First-principles data

Task: estimate the DFT-PBEsol result for the titanium nickel silicide Ti2Ni2Si (Immm, orthorhombic).
Answer: enthalpy of formation -0.62 eV atom⁻¹

Task: estimate the DFT (r2SCAN) result for lanthanum trialuminide (R-3m, rhombohedral).
Answer: average volume per atom 22.3 Å³/atom

Task: estimate the MACE-MPA-0 (machine-learned potential) result for MnCo2Al4 intermetallic (R-3m, rhombohedral) (remark: not the ground state).
Answer: enthalpy of formation -0.46 eV atom⁻¹

Q: What does DFT-PBEsol give for the calcium platinum phosphide CaPtP (I4_1md, tetragonal)?
A: The density of states N(E) averaged over approximately E_F ± 0.2 eV is 0.332 states/eV per atom, the G_Hill is 43.36 GPa, the modulus of elasticity (Hill average) is 114.9 GPa, the stiffness matrix element C11 is 151.6 GPa, the stiffness matrix element C12 is 60.75 GPa and the stiffness matrix element C13 is 94.70 GPa.

Q: What does DFT (r2SCAN) give for Nb3W3Ge2Si (P-62m, hexagonal)?
A: The lowest optical-branch frequency at the BZ center (negative for an imaginary mode) is 103.7 cm^-1.

Task: estimate the MACE-MPA-0 (machine-learned potential) result for Y6BiO12 (R-3) (-2.4% uniaxial strain along [0001]) (remark: without LO-TO splitting).
Answer: ω_max(Γ) 618 cm^-1

Task: estimate the PET-OMat-S (machine-learned potential) result for LaAuZnGa2 intermetallic (I-4m2, tetragonal) (remark: without LO-TO splitting).
Answer: ω_max(Γ) 215 cm^-1

Task: estimate the DFT-PBEsol result for YRhAuAg (Pmmm) (remark: without LO-TO splitting).
Answer: ω_max(Γ) 195 cm^-1

Task: estimate the DFT (LDA) result for GaAl2As2Sb (I-4m2, tetragonal).
Answer: average volume per atom 24.3 Å³/atom

Q: What does hybrid DFT (HSE06) give for Co2Fe7 intermetallic (P-31m, trigonal)?
A: The density of states N(E) averaged over approximately E_F ± 0.2 eV is 0.652 states/eV per atom.

In experiments on unstrained ZnS (phase not stated), the density is 4.09 g/cm³ (Irtran 2).
Task: estimate the hybrid DFT (HSE06) result for zinc sulfide (P3m1, trigonal) (ε_biax = -1% in the (10-10) plane).
Answer: unit-cell parameter c 24.84 angstrom, ρ 4.100 g/cm3, average nearest-neighbor distance ⟨d_NN⟩ 2.338 angstrom, minimum first-shell distance around S 2.336 angstrom, maximum first-shell bond length around sulfur 2.346 angstrom and ε_⊥ (normal to the (10-10) plane) 0.816 %

Task: estimate the hybrid DFT (HSE06) result for CuAg2Pd intermetallic (I4/mmm, tetragonal) (remark: without LO-TO splitting).
Answer: ω_max(Γ) 190 cm^-1

Q: What does DFT (r2SCAN) give for the cesium rubidium calcium arsenide CsRbCa2As2 (P4mm, tetragonal)?
A: The average electron effective mass is 0.25 m_e.

Q: What does DFT (r2SCAN) give for the magnesium cadmium mercury selenide MgCd2Hg2Se5 (I-4m2, tetragonal) (remark: without LO-TO splitting)?
A: The ω_max(Γ) is 294 cm^-1.

Q: What does DFT-PBEsol give for the niobium tungsten boride Nb3WB4 (Cm, monoclinic)?
A: The lowest optical-branch frequency at the BZ center (negative for an imaginary mode) is 181.0 cm^-1.

Q: What does DFT-PBEsol give for MgSnCu3Ag intermetallic (R3m, rhombohedral)?
A: The stiffness matrix element C33 is 174.6 GPa, the stiffness matrix element C44 is 47.21 GPa, the Poisson's ratio (Voigt–Reuss–Hill average) is 0.298, the longitudinal wave speed c_L in a polycrystal is 4.687 km s⁻¹, the transverse sound velocity v_t of the polycrystalline aggregate is 2.515 km s⁻¹ and the θ_D from elastic constants is 336.7 K.

Q: What does DFT-PBEsol give for BaGeAs2O8 (C2/m, monoclinic) (ε_biax = +1% in the (001) plane)?
A: The average volume per atom is 14.1 Å³/atom.

Task: estimate the PET-OMat-S (machine-learned potential) result for Hf2TiMnAl3 intermetallic (P6mm, hexagonal).
Answer: G_Hill 61.60 GPa, modulus of elasticity (Hill average) 156.0 GPa, frequency of the highest optical mode at Γ in the computed cell 473.9 cm^-1, ΔE_mix vs. P6/mmm Hf2Ti2Al3 and P6/mmm Hf2Mn2Al3 -12.74 meV/atom, Poisson's ratio (Voigt–Reuss–Hill average) 0.267 and longitudinal wave speed c_L in a polycrystal 5.044 km s⁻¹

Q: What does DFT-PBEsol give for SrAlPt2Ga4 intermetallic (Amm2, orthorhombic)?
A: The density of states N(E) averaged over approximately E_F ± 0.2 eV is 0.367 states/eV per atom.

Task: estimate the vdW-DF3-opt1 result for the magnesium cadmium zinc telluride Mg2Cd3ZnTe6 (P-4m2, tetragonal).
Answer: average volume per atom 32.7 Å³/atom

Q: What does DFT-PBEsol give for the hafnium zinc gallium oxide Hf4ZnGaO2 (P-6m2, hexagonal)?
A: The bulk modulus K is 153 GPa.

Task: estimate the hybrid DFT (HSE06) result for YNi4Ga intermetallic (Cmmm, orthorhombic) (keeping the YNi4Si lattice).
Answer: lowest optical-branch frequency at the BZ center (negative for an imaginary mode) 107.8 cm^-1

Q: What does r2SCAN+D4 give for MgCd3S3Se (P3m1, trigonal) (pressure: 1 GPa) (remark: without LO-TO splitting)?
A: The ω_max(Γ) is 332 cm^-1.

Q: What does DFT-PBEsol give for the manganese silver fluoride MnAgF6 (R-3, rhombohedral) (keeping the ReAgF6 lattice)?
A: The average nearest-neighbor distance ⟨d_NN⟩ is 1.864 angstrom and the ⟨d_NN⟩ (Mn site, 6-fold coordination) is 1.801 angstrom.